Within hybrid DFT (HSE06), Fe2Co3Ge (P-3m1) is found to have a density of electronic states g(E) within roughly 0.2 eV on either side of the Fermi level of 0.115 states/eV per atom, a spin polarisation near the Fermi level of 98.64 %, a Hill-averaged shear modulus GH of 108.2 GPa, a Young's modulus E in the Hill approximation of 272.9 GPa, an elastic modulus C11 of 354.2 GPa and an elastic modulus C12 of 115.1 GPa.
Within HSE03, SnZnCuBa (R3m) is found to have a density of electronic states g(E) within roughly 0.2 eV on either side of the Fermi level of 0.563 states/eV per atom and an average Fermi velocity of 4.930 10⁵ m/s.
Within r2SCAN+SOC, L11 CuPt (R3̄m) is found to have a density of electronic states g(E) within roughly 0.2 eV on either side of the Fermi level of 0.403 states/eV per atom, an average Fermi velocity of 7.129 10⁵ m/s, a directionally averaged bare plasma frequency of 6.556 eV, a ħω_p,ab of 7.383 eV, a Drude ħω_p (c-axis component) of 4.461 eV and a directionally averaged resistivity–mean free path product of 8.885 10⁻¹⁶ Ω m².
Within SG4, Mo₂Ta₂Nb₃ (R3̄m) (at the lattice parameters of Nb₃W₂Mo₂) is found to have a density of electronic states g(E) within roughly 0.2 eV on either side of the Fermi level of 0.872 states/eV per atom.
SnPt₅Si (P4/mmm) was studied in OFR2, where its density of electronic states g(E) within roughly 0.2 eV on either side of the Fermi level equals 0.154 states/eV per atom.
SnMn₃Nb₂ (R3̄m) was studied in r2SCAN+rVV10, where its density of electronic states g(E) within roughly 0.2 eV on either side of the Fermi level equals 0.731 states/eV per atom, its spin polarisation near the Fermi level equals -4.56 % and its largest on-site spin moment equals 2.569 μ_B.
Within DFT-PBEsol, AgNiIrBa (R3m) is found to have a density of electronic states g(E) within roughly 0.2 eV on either side of the Fermi level of 0.757 states/eV per atom, an average Fermi velocity of 2.191 10⁵ m/s, a Hill-averaged shear modulus GH of 26.27 GPa, a Young's modulus E in the Hill approximation of 70.16 GPa, an elastic modulus C11 of 149.0 GPa and an elastic modulus C12 of 54.79 GPa.
InAgAu₂Cu (P3m1) was studied in BEEF-vdW, where its density of electronic states g(E) within roughly 0.2 eV on either side of the Fermi level equals 0.310 states/eV per atom.
Within hybrid DFT (HSE06), CuPtScMg (F4̄3m) is found to have a density of electronic states g(E) within roughly 0.2 eV on either side of the Fermi level of 0.465 states/eV per atom and an average Fermi velocity of 7.537 10⁵ m/s.
Within AM05, Ti (P6/mmm) (+2.4% uniaxial strain along [1-100]) (remark: doubtful: the average over energy may be far from the value at the Fermi level itself, and can even change the other way) is found to have a density of electronic states g(E) within roughly 0.2 eV on either side of the Fermi level of 1.018 states/eV per atom.
AlPd₂Mg₂ (Immm) (+1% [001] uniaxial strain) was studied in LAK, where its density of electronic states g(E) within roughly 0.2 eV on either side of the Fermi level equals 0.360 states/eV per atom.
Ag₄ZnCa (F4̄3m) was studied in DFT (r2SCAN), where its density of electronic states g(E) within roughly 0.2 eV on either side of the Fermi level equals 0.476 states/eV per atom, its directionally averaged bare plasma frequency equals 5.817 eV and its directionally averaged resistivity–mean free path product equals 11.54 10⁻¹⁶ Ω m².